Computed values

Crystal, Symmetry, Theory, Result
HfTi2Ru3, P4/mmm, r2SCAN meta-GGA, ρλ figure of merit along the worst transport axis 19.3 ×10⁻¹⁶ Ω m²
triclinic P15Sn, P-1, r2SCAN+rVV10, partial DOS of Sn 5s states at E_F per eV and Sn atom 0.004; partial DOS of Sn 5p states at E_F per eV and Sn atom 0.49; partial DOS of P 3p states at E_F per eV and P atom 0.073